DFT results

monoclinic lithium magnesium iridium oxide Li2MgIrO4 [P2/m], Vac(Li)^{×} (site 2 of 2), 32 atoms per supercell, pure elements as reference; rMS-RPBEl (remark: doubtful: it includes the strain energy of another functional's geometry); ΔE_f 3.23 eV
orthorhombic Ca5Ge3H [Fmmm], Si(Ge) (9-fold site), 1-in-12 replacement; r²SCAN+SOC; density of states N(E) averaged over approximately E_F ± 0.4 eV 0.469 states/eV per atom
monoclinic CASN [P21]; r²SCAN+D3(BJ); computed smallest direct gap 3.860 eV; vs experimental value: CaAlSiN3 (orthorhombic, Cmc21): band gap 4.91 eV
trigonal Mg-Sc-Pd compound Mg2ScPd2(10-10) [P-3m1], slab thickness = 11.7 Å; rev-vdW-DF2; density of states N(E) averaged over approximately E_F ± 0.2 eV 0.466 states/eV per atom
Y2Sc3In3N8 [Cmm2], P substituting for N (next to 1 In, 3 Sc and 2 Y), 1 in 16; r²SCAN+D3(BJ)-ATM; computed largest E_g near the Fermi energy 1.402 eV; computed occupied-unoccupied gap 1.402 eV
Heusler MnRu2Ga [Fm-3m]; GGA-PBEsol (remark: not the ground state); density of states N(E) averaged over approximately E_F ± 0.4 eV 0.454 states/eV per atom; degree of spin polarisation around E_F 57.71 %; maximum local spin moment 2.494 μB
rhombohedral potassium niobate [R3m], Zn(Nb), 1-in-7 replacement; HSE06 (remark: doubtful: it includes the strain energy of another functional's geometry); substitution energy 12.36 eV
tetragonal Zr-Mo-Rh compound Zr5MoRh4(1 0 1) [P4/mmm], slab thickness = 12.9 Å; r²SCAN; ⟨d_NN⟩ 2.716 Å; film thickness measured between the outermost atomic centers 12.12 Å; minimum distance between any two atoms 2.610 Å
triclinic Mg-Sc-Ag compound Mg2Sc3Ag3 [P-1], Ag(Mg)^{×}, 32 atoms per supercell, pure elements as reference; r²SCAN; ΔE_f -0.18 eV
alpha-arsenic telluride, substitutional vanadium impurity at the Te site (site 3 of 3), 1-in-18 replacement; rVV10 (remark: doubtful); total spin magnetic moment of the cell 1 μB
monoclinic strontium indium oxide Sr2In2O5(1 0 0) [C2/m], slab thickness = 14.4 Å; HSEsol; computed smallest direct gap 3.180 eV
tetragonal Ba-Ga-Bi compound Ba2GaBi5 [I4mm], Vac(Ga)^{×}, supercell size: 32 atoms; HSE06; density of states N(E) averaged over approximately E_F ± 0.4 eV 0.457 states/eV per atom